Crystal & Symmetry & Case & Functional & Remark & Result \\
\hline
Ru interstitial in carbon-doped oxide (SiCOH) with CH3:Si = 2:3 & - & charge state 0, ground-state site in each structural model, averaged over models & DD-PBE0 on r2SCAN geometries & not checked against measurements; the glass is a bond-switching model & E$_{sol}$ vs. isolated Ru atom -0.45 eV \\
TiSi$_2$ & Fddd, #70 & point defect Pt$_\text{Si}$ & r²SCAN & not checked against measurements & dissolution energy of Pt with elemental bulk Pt and Si as reference states 0.68 eV \\
Mg interstitial in hydrogenated amorphous silicon (a-Si:H, 10 at.% H) & - & charge state 0, ground-state site in each structural model, averaged over models & r2SCAN+rVV10 on r2SCAN geometries & not checked against measurements; a learned potential made the glass & dissolution energy relative to bulk Mg -0.56 eV; E$_{sol}$ vs. isolated Mg atom -2.37 eV \\
Mo atom inserted into amorphous Hf$_{41}$Si$_{11}$N$_{48}$ & - & starting positions at the largest voids, after relaxation, mean over sites & RPBE on r2SCAN geometries & not checked against measurements; a learned potential made the glass & dissolution energy relative to bulk Mo 1.44 eV \\
MoSi$_2$ & I4/mmm, #139 & point defect Sn$_\text{Si}$ & r²SCAN & not checked against measurements; may not be converged with the cell's size & dissolution energy of Sn with elemental bulk Sn and Si as reference states 2.01 eV \\
tetragonal Mo2N & I41/amd, No. 141 & Au-on-N substitution & r²SCAN & not checked against measurements; the host's order may not be its lowest; the perfect host can distort, which makes this less sure & E$_{sol}$(Au) vs. bulk Au and N$_2$ 7.15 eV \\
Cu atom inserted into amorphous Ta$_{75}$Si$_{25}$ & - & starting positions at the largest voids, after relaxation, mean over sites & r²SCAN & not checked against measurements; a learned potential made the glass & dissolution energy relative to bulk Cu 0.76 eV \\
ZrB$_2$ & P6/mmm, #191 & point defect Ni$_\text{Zr}$, chemical-potential range limited by precipitation of the pure elements or by vacancies forming spontaneously, without other compounds as competing phases & RPBE on r2SCAN geometries & not checked against measurements; may not be converged with the cell's size & solution energy of Ni under Zr-rich conditions, relative to bulk Ni 4.33 eV; solution energy of Ni under B-rich conditions, relative to bulk Ni 1.34 eV \\